First-principles data

The reaction Ru(dmpd)* + H2 → RuH(dmpd)* + H* (with that H on an atom that held the fragment) on a-HfO2 (6.7 OH nm⁻²) bearing O-Ru(dmpd)* from O-H* + Ru(dmpd)2 → O-Ru(dmpd)* + Hdmpd (A = 1.19 nm² per cell) was studied in r2SCAN+rVV10 (remark: one patch of a glass that a learned potential made; the precursor's own reaction is doubtful), where its transition-state Bader charge of the reacting O atom equals -1.29 e and its transition-state Bader charge of the reacting Ru atom equals 0.83 e.
Within r2SCAN+rVV10, the reaction Ru(dmpd)* + H2 → RuH(dmpd)* + H* (with that H on an atom that held the fragment) on Cu2O(100) with 5.6 bridging OH per nm² (a model of copper's native oxide), carrying the product of O-H* + Ru(dmpd)2 → O-Ru(dmpd)* + Hdmpd (A = 1.43 nm² per cell) (remark: an unconfirmed saddle; the precursor's own reaction is doubtful; the reference surface relaxed to a lower form) is found to have a transition-state Bader charge of the reacting O atom of -1.08 e and a transition-state Bader charge of the reacting Ru atom of 0.81 e.
Within r2SCAN+rVV10, the reaction [C4H10O3Si]H* + Hf(NMe2)4 → [C4H10O3Si]Hf(NMe2)3* + HNMe2 (Hf(NMe2)4 = tetrakis(dimethylamido)hafnium) at a full inhibitor layer of butyltrihydroxysilane (bound by Si(nBu)(OH)3 → SiC4H11O3* + ½ H2; 5.1 per nm²), less one molecule per cell, on bare Ru(0001) (1.57 nm² cell) (remark: the reference layer relaxed to a lower form) is found to have a transition-state Bader charge of the reacting O atom of -1.56 e, a transition-state Bader charge of the reacting H atom of 0.54 e, a transition-state Bader charge of the reacting Hf atom of 2.41 e and a transition-state Bader charge of the reacting N atom of -1.26 e.
Within r2SCAN+rVV10, the reaction Mo(cht)(CO)2* + H2 → Mo(cht)(CO)2(H2) (which leaves the surface) on non-crystalline Ta2O5 (OH coverage 4.7 nm⁻²) carrying the Mo(cht)(CO)2* fragment of Mo(cht)(CO)3 → Mo(cht)(CO)2* + CO (A = 1.27 nm² per cell) (remark: one patch of a glass that a learned potential made; the slab has a lower form) is found to have a transition-state Bader charge of the reacting O atom of -1.24 e and a transition-state Bader charge of the reacting Mo atom of 1.42 e.